Calculated properties

[r²SCAN] ordered Ba0.5Sr0.5Tl2S2 in P2/m (remark: doubtful): effective mass of electrons = 0.51 mₑ
[vdW-DF2] Cd2 Pb1 S1 Se2 in Imm2: effective mass of electrons = 0.28 mₑ
[EV93] Ca1 Cl6 Si1 in R-3: effective mass of electrons = 1.72 mₑ
[TASK] ordered BeS0.5Se0.5 in I-42d, -3% (100) biaxial strain (remark: doubtful): effective mass of electrons = 0.34 mₑ
[r²SCAN+D3(BJ)] C6NH6Br3 in P21/m, -2% biaxial strain in the (001) plane (remark: doubtful): effective mass of electrons = 2.43 mₑ
[GGA-PBEsol] ordered Cd0.2Mg0.8Se0.3S0.1Te0.6 in Pm: effective mass of electrons = 0.16 mₑ
[GGA-PBEsol] Cs1 Po1 in Pbam: effective mass of electrons = 0.56 mₑ
[rev-vdW-DF2] ordered PbSe0.5Te0.5 in Cm (remark: doubtful): effective mass of electrons = 0.17 mₑ